Compound & Space group & Case & Theory & Remark & Result \\
\hline
Ag₂ZnSiO₄ & Pc, monoclinic & - & a fit to the RPA's screening (on r2SCAN's bands) & - & range-separation parameter of the model dielectric function 1.41 Å⁻¹ \\
Hf₄C₃N & R3̄m, rhombohedral & - & r2SCAN & - & shear modulus G 201 GPa; Young modulus 476 GPa \\
ZrV₂H₄ & I4₁/a, tetragonal & - & r2SCAN & the magnetic order is undecided & maximum local magnetic moment 0.30 μ_B; magnetisation μ0M 0.00 T; magnitude of the spin polarization at the Fermi level 0.00 %; energy change from FM to the most stable non-FM ordering -1 meV per magnetic atom \\
Er₅GeS₅ & C2/m, monoclinic & - & r2SCAN & 4f moments left out & magnetic moment 0.00 μ_B/atom \\
Ba₂CePtO₆ & Fm3̄m, cubic & - & r2SCAN & - & volumetric mass density 7.81 g cm⁻³; decomposition energy (negative if stable) -56 meV per atom; cohesion energy 5.72 eV atom⁻¹ \\
Zr2Cr4Si5 & Ibam & - & r2SCAN & - & shear modulus G 109 GPa; Young modulus 254 GPa \\
Hg₂SnGeAs₄(211) & I4̄, tetragonal & - & r2SCAN+rVV10 & - & surface energy σ 0.60 J m⁻² \\
Sr₂Cu₂ZnO₂S₂(105) & I4/mmm, tetragonal & - & r2SCAN & - & surface energy σ 0.74 J m⁻² \\
CaLaN₄ & C2, monoclinic & - & r2SCAN & - & K0 83 GPa \\
CaZn2Sb2 & P-3m1 & (0001) surface & r2SCAN+rVV10 & - & surface energy σ 0.48 J m⁻² \\
Y₃Zr₂N₄(011̄3) & P3̄m1, trigonal & - & PBEsol & - & electron work function 2.63 eV \\
CuGeAsSe & Pca2₁, orthorhombic & - & HSE06 & - & cell volume per atom 22.0 Å³/atom \\